{"formula": "interstitial C at the asymmetric 53-degree grain boundary (12 -10 -2 3)/(-4 -6 10 13) in hcp Ru", "case": "MLIP stability rank 24/123 (rank 1 most stable), solute coverage 0.77 atoms/nm²", "xc": "DFT-r2SCAN", "remark": "not checked against measurements", "segregation energy from its most stable site in bulk Ru (negative if bound) [eV]": -0.81}